According to LAK on r2SCAN geometries, a Zn atom (bonded to 4 O; 3.77 Å from the defect) at interstitial H (charge +1; as a hydroxyl; nearest metals In at 2.6 Å, In at 2.7 Å, Zn at 3.0 Å, Zn at 3.6 Å and Zn at 3.8 Å) in low-density non-crystalline InGaZnO4 (mass density 4.75 g/cm³) (remark: such values missed their lab check; a learned potential made the glass) has a C_Q(⁶⁷Zn) of -15.3 MHz.